At the RPBE on r²SCAN geometries level, Sb on Ta's site in amorphous Ta50N32O18 (mean over sites) (remark: not checked against measurements; a learned potential made the glass; other atoms move most in some hops; only 2 sites gave a value; sites were chosen for an easy hop of the host's atom) shows a migration barrier into a neighboring Ta vacancy of 1.34 eV.
At the DFT (r2SCAN) level, Ge at an Ta site in a-Ta4N (mean over sites) (remark: not checked against measurements; a learned potential made the glass; other atoms move most in some hops; some hops don't start from their lowest state; sites were chosen for an easy hop of the host's atom) shows a migration barrier into a neighboring Ta vacancy of 0.69 eV.